Computed values

Calculations on the (100) facet of AlPd2Y2 [P4/mbm] (11.1 Å film) with HSE06 hybrid DFT yield a N(E) within ~0.2 eV of E_F of 0.471 states/eV per atom.